reaction Rh(EtCp)(cod)* → Rh(cyclo[C(CHCH3)CHCHCHCH])(cod)* + H* on Rh(111) precovered with 10.2 H per nm², 1.57 nm² cell, cod: 1,5-cyclooctadiene | rev-vdW-DF2 | length of the breaking C-H bond in the transition state: 1.44 Å | modulus of the imaginary harmonic frequency of the transition structure on a rigid slab: 827 cm-1 | q_Bader(ads) at the TS: 0.18 e | ΔZPE‡ (forward): -0.17 eV
decomposition of surface-bound (CH3)3CNH2 to surface-bound CH3C(CH2)(CH3)NH2 and H on Ru(0001) with 2.9 coadsorbed PF3 per nm², A = 1.02 nm² | rev-vdW-DF2 | length of the breaking C-H bond in the transition state: 1.59 Å | modulus of the imaginary harmonic frequency of the transition structure on a rigid slab: 936 cm-1 | q_Bader(ads) at the TS: 0.06 e | ΔZPE‡ (forward): -0.15 eV
the reaction CH3C* → CH2C* + H* on Ir(100) | rev-vdW-DF2 | length of the breaking C-H bond in the transition state: 1.53 Å | modulus of the imaginary harmonic frequency of the transition structure on a rigid slab: 780 cm-1 | q_Bader(ads) at the TS: -0.30 e | ΔZPE‡ (forward): -0.12 eV
decomposition of surface-bound HCOOH to surface-bound COOH and H on Mo(110) with 7.1 coadsorbed CO per nm², A = 1.12 nm² | rev-vdW-DF2 (remark: the barrier may be too high, as the path starts above the reactants' lowest state) | length of the breaking C-H bond in the transition state: 1.31 Å | modulus of the imaginary harmonic frequency of the transition structure on a rigid slab: 129 cm-1 | q_Bader(ads) at the TS: -0.74 e | ΔZPE‡ (forward): -0.12 eV